Simulation summary

r2SCAN+rVV10 predicts that the reaction Cl* + H* → HCl(g) (recombinative desorption) at neighbouring atoms of two dimers in one row (Si-Cl and Si-H) on Si(001) 2×1 surface, H-terminated away from the reaction site, with one C atom in the nearest top-layer site of the same kind not bonded to the reaction site (periodic surface cell, 2.36 nm²) has a transition-state interatomic distance of the Cl–H bond made in the reaction of 1.36 angstrom, a transition-state interatomic distance of the Si–H bond broken in the reaction of 2.18 angstrom, a transition-state interatomic distance of the Si–Cl bond broken in the reaction of 3.31 angstrom and a lower bound on the TS imaginary frequency of 129 cm⁻¹. r2SCAN+rVV10 predicts that the reaction SiH2Cl* + H* → SiH2* + HCl(g) (elimination from an adsorbed fragment; the group's Cl leaves with the other site's H, and its Si atom bonds to that site) at the two atoms of one dimer (Si-SiH2Cl and Si-H) on otherwise H-terminated Si(001)-(2×1) (periodic surface cell, 2.36 nm²) has a transition-state interatomic distance of the Cl–H bond made in the reaction of 1.78 angstrom, a R(Si-Si) in the transition-state geometry, new bond of 2.45 angstrom, a transition-state interatomic distance of the Si–Cl bond broken in the reaction of 2.71 angstrom, a transition-state interatomic distance of the Si–H bond broken in the reaction of 1.77 angstrom and a lower bound on the TS imaginary frequency of 473 cm⁻¹.